{"formula": "aqueous conversion of [Ti(C5H7O2)(OH)3(H2O)] (distorted octahedral, singlet, ligand bound by 2 carbonyl O) to [TiO(C5H7O2)(OH)(H2O)] (square pyramidal, singlet, ligand bound by 2 carbonyl O)", "case": "balanced by liquid water; ligand, in any protonation state: acetylacetonate", "xc": "LC-ωPBE-D3(BJ)/SMD//B3LYP-D4 with no outer waters", "remark": "not checked against measurements", "standard Gibbs energy difference (products − reactants) at 25 °C [kJ mol⁻¹]": 2.3}
{"formula": "aqueous conversion of [VOCl2(OH)(H2O)]⁻ (distorted trigonal bipyramidal, doublet) to [VOCl2(OH)(H2O)2]⁻ (octahedral, doublet)", "case": "liquid water as the balancing species", "xc": "r²SCAN-D4/SMD//B3LYP-D4 with no outer waters", "remark": "not checked against measurements", "standard Gibbs energy difference (products − reactants) at 25 °C [kJ mol⁻¹]": 13.6}
{"formula": "the aqueous conversion of [VCl(OH)2(H2O)3] (octahedral, triplet) to [VCl(OH)2(H2O)2] (trigonal bipyramidal, triplet)", "case": "balanced by liquid water", "xc": "r²SCAN-D4/SMD//B3LYP-D4 with no outer waters", "remark": "not checked against measurements", "standard Gibbs energy difference (products − reactants) at 25 °C [kJ mol⁻¹]": 3.8}
{"formula": "aqueous conversion of [Ti(OH)3(H2O)3]⁺ (distorted octahedral, singlet) to [Ti(OH)3(H2O)2]⁺ (trigonal bipyramidal, singlet)", "case": "liquid water as the balancing species", "xc": "PBE0-D3(BJ)/SMD//B3LYP-D4 with no outer waters", "remark": "not checked against measurements", "standard Gibbs energy difference (products − reactants) at 25 °C [kJ mol⁻¹]": 12.7}
{"formula": "aqueous conversion of [PbCl(OH)(H2O)2] (seesaw, singlet) to [PbCl(OH)(H2O)] (trigonal pyramidal, singlet)", "case": "liquid water as the balancing species", "xc": "LC-ωPBE-D3(BJ)/SMD//B3LYP-D4 with no outer waters", "remark": "not checked against measurements", "standard Gibbs energy difference (products − reactants) at 25 °C [kJ mol⁻¹]": -8.8}
{"formula": "aqueous conversion of [Co(C2H3O2)2(H2O)4] (octahedral, quartet, ligand bound by 2 carboxyl O) to [Co(C2H3O2)2(H2O)2] (octahedral, quartet, ligand bound by 4 carboxyl O)", "case": "balanced by liquid water; ligand, in any protonation state: acetate", "xc": "PBE0-D3(BJ)/SMD//B3LYP-D4 with no outer waters", "remark": "not checked against measurements", "standard Gibbs energy difference (products − reactants) at 25 °C [kJ mol⁻¹]": -6.6}
{"formula": "aqueous conversion of [Ga(C6H4O2)2(H2O)]⁻ (trigonal bipyramidal, singlet, ligand bound by 4 phenolic O) to [Ga(C6H4O2)2]⁻ (tetrahedral, singlet, ligand bound by 4 phenolic O)", "case": "balanced by liquid water; ligand, in any protonation state: catecholate", "xc": "LC-ωPBE-D3(BJ)/SMD//B3LYP-D4 with no outer waters", "remark": "not checked against measurements", "standard Gibbs energy difference (products − reactants) at 25 °C [kJ mol⁻¹]": -4.4}
{"formula": "aqueous conversion of [Al(H2P2O7)(H2O)5]⁺ (octahedral, singlet, ligand bound by 1 phosphoryl O, protonated at phosphoryl O ×2) to [Al(H2P2O7)(H2O)4]⁺ (octahedral, singlet, ligand bound by 2 phosphoryl O, protonated at phosphoryl O ×2)", "case": "balanced by liquid water; ligand, in any protonation state: pyrophosphate", "xc": "PBE0-D3(BJ)/SMD//B3LYP-D4 with no outer waters", "remark": "not checked against measurements", "standard Gibbs energy difference (products − reactants) at 25 °C [kJ mol⁻¹]": -17.3}
{"formula": "aqueous conversion of [VOCl(OH)(H2O)3]⁺ (distorted octahedral, singlet) to [VOCl(OH)(H2O)2]⁺ (square pyramidal, singlet)", "case": "liquid water as the balancing species", "xc": "ωB97M-V/SMD//B3LYP-D4 with no outer waters", "remark": "not checked against measurements", "standard Gibbs energy difference (products − reactants) at 25 °C [kJ mol⁻¹]": 19.6}
{"formula": "aqueous conversion of [Cd(C2H4O7P2)(H2O)4]²⁻ (distorted octahedral, singlet, ligand bound by 2 phosphoryl O, protonated at alcohol O) to [Cd(C2H4O7P2)(H2O)3]²⁻ (trigonal bipyramidal, singlet, ligand bound by 2 phosphoryl O, protonated at alcohol O)", "case": "balanced by liquid water; ligand, in any protonation state: 1-hydroxyethane-1,1-diphosphonate", "xc": "LC-ωPBE-D3(BJ)/SMD//B3LYP-D4 with no outer waters", "remark": "not checked against measurements", "standard Gibbs energy difference (products − reactants) at 25 °C [kJ mol⁻¹]": -2.3}
{"formula": "the aqueous conversion of [Sn(NH2OH)(H2O)5]²⁺ (distorted pentagonal pyramidal, singlet, ligand bound by 1 O on N, protonated at amine N) to [Sn(NH2OH)(H2O)4]²⁺ (square pyramidal, singlet, ligand bound by 1 O on N, protonated at amine N)", "case": "balanced by liquid water; ligand, in any protonation state: hydroxylamine", "xc": "ωB97M-V/SMD//B3LYP-D4 with no outer waters", "remark": "not checked against measurements", "standard Gibbs energy difference (products − reactants) at 25 °C [kJ mol⁻¹]": -6.3}
{"formula": "the aqueous conversion of [TeF(OH)3(H2O)] (square pyramidal, singlet) to [TeF(OH)3(H2O)2] (octahedral, singlet)", "case": "balanced by liquid water", "xc": "ωB97M-V/SMD//B3LYP-D4 with 12 explicit outer waters and a learned potential's vibrations", "remark": "not checked against measurements; unsure by about 10 kJ/mol", "standard Gibbs energy difference (products − reactants) at 25 °C [kJ mol⁻¹]": 21.0}
{"formula": "aqueous conversion of [Cu(C2H6O7P2)(H2O)3] (square pyramidal, doublet, ligand bound by 2 phosphoryl O, protonated at alcohol O and phosphoryl O ×2) to [Cu(C2H6O7P2)(H2O)4] (square pyramidal, doublet, ligand bound by 1 phosphoryl O, protonated at alcohol O and phosphoryl O ×2)", "case": "balanced by liquid water; ligand, in any protonation state: 1-hydroxyethane-1,1-diphosphonate", "xc": "ωB97M-V/SMD//B3LYP-D4 with no outer waters", "remark": "not checked against measurements", "standard Gibbs energy difference (products − reactants) at 25 °C [kJ mol⁻¹]": 14.7}
{"formula": "aqueous conversion of [VOCl(OH)2(H2O)]⁻ (trigonal bipyramidal, doublet) to [VOCl(OH)2]⁻ (tetrahedral, doublet)", "case": "liquid water as the balancing species", "xc": "LC-ωPBE-D3(BJ)/SMD//B3LYP-D4 with no outer waters", "remark": "not checked against measurements", "standard Gibbs energy difference (products − reactants) at 25 °C [kJ mol⁻¹]": 12.9}
{"formula": "aqueous conversion of [MoF6(H2O)] (capped trigonal prismatic, singlet) to [MoF6(H2O)2] (dodecahedral, singlet)", "case": "liquid water as the balancing species", "xc": "PBE0-D3(BJ)/SMD//B3LYP-D4 with no outer waters", "remark": "not checked against measurements", "standard Gibbs energy difference (products − reactants) at 25 °C [kJ mol⁻¹]": 25.0}
{"formula": "aqueous conversion of [Ga(NH3)2(OH)(H2O)3]²⁺ (octahedral, singlet) to [Ga(NH3)2(OH)(H2O)]²⁺ (tetrahedral, singlet)", "case": "liquid water as the balancing species", "xc": "r²SCAN-D4/SMD//B3LYP-D4 with no outer waters", "remark": "not checked against measurements", "standard Gibbs energy difference (products − reactants) at 25 °C [kJ mol⁻¹]": 22.5}
{"formula": "aqueous conversion of [Ru(C7H4O3)(H2O)4]⁺ (octahedral, doublet, ligand bound by 1 carboxyl O and 1 phenolic O) to [Ru(C7H5O3)(OH)(H2O)4]⁺ (octahedral, doublet, ligand bound by 1 carboxyl O, protonated at phenolic O)", "case": "balanced by liquid water; ligand, in any protonation state: salicylate", "xc": "r²SCAN-D4/SMD//B3LYP-D4 with no outer waters", "remark": "not checked against measurements", "standard Gibbs energy difference (products − reactants) at 25 °C [kJ mol⁻¹]": 8.4}
{"formula": "the aqueous conversion of [Zn(S2O3)(H2O)5] (octahedral, singlet, ligand bound by 1 S) to [Zn(S2O3)(H2O)4] (trigonal bipyramidal, singlet, ligand bound by 1 S)", "case": "balanced by liquid water; ligand, in any protonation state: thiosulfate", "xc": "r²SCAN-D4/SMD//B3LYP-D4 with no outer waters", "remark": "not checked against measurements", "standard Gibbs energy difference (products − reactants) at 25 °C [kJ mol⁻¹]": 2.0}
{"formula": "aqueous conversion of [LaF3(H2O)5] (distorted dodecahedral, singlet) to [LaF3(H2O)2] (square pyramidal, singlet)", "case": "liquid water as the balancing species", "xc": "r²SCAN-D4/SMD//B3LYP-D4 with no outer waters", "remark": "not checked against measurements", "standard Gibbs energy difference (products − reactants) at 25 °C [kJ mol⁻¹]": -8.8}
{"formula": "aqueous conversion of [Cu(C3H2O4)2(H2O)]²⁻ (square pyramidal, doublet, ligand bound by 4 carboxyl O) to [Cu(C3H2O4)2]²⁻ (square planar, doublet, ligand bound by 4 carboxyl O)", "case": "balanced by liquid water; ligand, in any protonation state: malonate", "xc": "r²SCAN-D4/SMD//B3LYP-D4 with no outer waters", "remark": "not checked against measurements", "standard Gibbs energy difference (products − reactants) at 25 °C [kJ mol⁻¹]": 0.2}
{"formula": "the aqueous conversion of [MoO2(C3H5O3)(OH)(H2O)] (distorted octahedral, singlet, ligand bound by 1 alcohol O and 1 carboxyl O, protonated at carboxyl O) to [MoO(C3H4O3)(OH)2(H2O)] (octahedral, singlet, ligand bound by 1 alcohol O and 1 carboxyl O)", "case": "balanced by liquid water; ligand, in any protonation state: L-lactate", "xc": "PBE0-D3(BJ)/SMD//B3LYP-D4 with no outer waters", "remark": "not checked against measurements", "standard Gibbs energy difference (products − reactants) at 25 °C [kJ mol⁻¹]": 7.7}
{"formula": "the aqueous conversion of [GeF2(OH)2(H2O)2] (octahedral, singlet) to [GeF2(OH)2(H2O)] (trigonal bipyramidal, singlet)", "case": "balanced by liquid water", "xc": "ωB97M-V/SMD//B3LYP-D4 with 12 explicit outer waters and a learned potential's vibrations", "remark": "not checked against measurements; unsure by about 10 kJ/mol", "standard Gibbs energy difference (products − reactants) at 25 °C [kJ mol⁻¹]": 10.0}
{"formula": "aqueous conversion of [VOCl2(OH)(H2O)2] (distorted octahedral, singlet) to [VOCl2(OH)(H2O)] (square pyramidal, singlet)", "case": "liquid water as the balancing species", "xc": "PBE0-D3(BJ)/SMD//B3LYP-D4 with no outer waters", "remark": "not checked against measurements", "standard Gibbs energy difference (products − reactants) at 25 °C [kJ mol⁻¹]": 2.4}
{"formula": "the aqueous conversion of [TaF(OH)5]⁻ (octahedral, singlet) to [TaOF(OH)3(H2O)]⁻ (octahedral, singlet)", "case": "balanced by liquid water", "xc": "PBE0-D3(BJ)/SMD//B3LYP-D4 with no outer waters", "remark": "not checked against measurements", "standard Gibbs energy difference (products − reactants) at 25 °C [kJ mol⁻¹]": 0.8}
{"formula": "aqueous conversion of [Pb(H2O)6]²⁺ (pentagonal pyramidal, singlet) to [Pb(H2O)5]²⁺ (square pyramidal, singlet)", "case": "liquid water as the balancing species", "xc": "ωB97M-V/SMD//B3LYP-D4 with 12 explicit outer waters and a learned potential's vibrations", "remark": "not checked against measurements; unsure by about 10 kJ/mol", "standard Gibbs energy difference (products − reactants) at 25 °C [kJ mol⁻¹]": 2.0}
{"formula": "aqueous conversion of [Ru(OH)3(H2O)3]⁺ (octahedral, triplet) to [Ru(OH)3(H2O)2]⁺ (trigonal bipyramidal, singlet)", "case": "liquid water as the balancing species", "xc": "r²SCAN-D4/SMD//B3LYP-D4 with no outer waters", "remark": "not checked against measurements", "standard Gibbs energy difference (products − reactants) at 25 °C [kJ mol⁻¹]": 5.4}
{"formula": "aqueous conversion of [WO2(C2H4O2)(OH)2(H2O)] (distorted octahedral, singlet, ligand bound by 1 carboxyl O, protonated at carboxyl O) to [WO2(C2H3O2)(OH)(H2O)2] (octahedral, singlet, ligand bound by 1 carboxyl O)", "case": "balanced by liquid water; ligand, in any protonation state: acetate", "xc": "r²SCAN-D4/SMD//B3LYP-D4 with no outer waters", "remark": "not checked against measurements", "standard Gibbs energy difference (products − reactants) at 25 °C [kJ mol⁻¹]": 7.2}
{"formula": "aqueous conversion of [Zn(NO3)(H2O)5]⁺ (octahedral, singlet, ligand bound by 1 O) to [Zn(NO3)(H2O)4]⁺ (octahedral, singlet, ligand bound by 2 O)", "case": "balanced by liquid water; ligand, in any protonation state: nitrate", "xc": "r²SCAN-D4/SMD//B3LYP-D4 with no outer waters", "remark": "not checked against measurements", "standard Gibbs energy difference (products − reactants) at 25 °C [kJ mol⁻¹]": -2.1}
{"formula": "aqueous conversion of [Sn(H2O)6]⁴⁺ (octahedral, singlet) to [Sn(H2O)7]⁴⁺ (capped trigonal prismatic, singlet)", "case": "liquid water as the balancing species", "xc": "r²SCAN-D4/SMD//B3LYP-D4 with no outer waters", "remark": "not checked against measurements", "standard Gibbs energy difference (products − reactants) at 25 °C [kJ mol⁻¹]": 1.8}
{"formula": "aqueous conversion of [Ru(C10H12N2O8)(H2O)]⁻ (octahedral, doublet, ligand bound by 2 amine N and 3 carboxyl O) to [Ru(C10H12N2O8)]⁻ (octahedral, doublet, ligand bound by 2 amine N and 4 carboxyl O)", "case": "balanced by liquid water; ligand, in any protonation state: ethylenediaminetetraacetate", "xc": "r²SCAN-D4/SMD//B3LYP-D4 with no outer waters", "remark": "not checked against measurements", "standard Gibbs energy difference (products − reactants) at 25 °C [kJ mol⁻¹]": -14.8}
{"formula": "aqueous conversion of [In(C5H7O2)(OH)(H2O)3]⁺ (octahedral, singlet, ligand bound by 2 carbonyl O) to [In(C5H7O2)(OH)(H2O)2]⁺ (trigonal bipyramidal, singlet, ligand bound by 2 carbonyl O)", "case": "balanced by liquid water; ligand, in any protonation state: acetylacetonate", "xc": "LC-ωPBE-D3(BJ)/SMD//B3LYP-D4 with no outer waters", "remark": "not checked against measurements", "standard Gibbs energy difference (products − reactants) at 25 °C [kJ mol⁻¹]": 13.0}
{"formula": "the aqueous conversion of [Sr(C6H5O7)(H2O)5]⁻ (square antiprismatic, singlet, ligand bound by 1 alcohol OH and 2 carboxyl O, protonated at coordinated alcohol O) to [Sr(C6H5O7)(H2O)6]⁻ (dodecahedral, singlet, ligand bound by 2 carboxyl O, protonated at alcohol O)", "case": "balanced by liquid water; ligand, in any protonation state: citrate", "xc": "ωB97M-V/SMD//B3LYP-D4 with 12 explicit outer waters and a learned potential's vibrations", "remark": "not checked against measurements; unsure by about 10 kJ/mol", "standard Gibbs energy difference (products − reactants) at 25 °C [kJ mol⁻¹]": 21.0}